crystal; symmetry; case; functional; calculated min. direct gap [eV]
RbCl₂(1 0 0) surface; I4/mmm, no. 139; thickness t = 11.2 Å; TASK; 2.555